DFT (LDA) run on rhombohedral InGa2Al2As5 (R3m), (11-20) surface plane, 6.1 Å slab finished: conduction band minimum below the vacuum level = 5.1 eV
DFT-PBEsol run on trigonal GaAlP2 (P3m1), (11-20) surface plane, 5.8 Å slab finished: conduction band minimum below the vacuum level = 4.7 eV
DFT-PBEsol run on GeSc2S4 (I-4m2), (100) surface, 5.2 Å film finished: conduction band minimum below the vacuum level = 4.1 eV
WC run on trigonal Ga2AlAs3 (P3m1), (11-20) surface plane, 8.0 Å slab finished: conduction band minimum below the vacuum level = 3.9 eV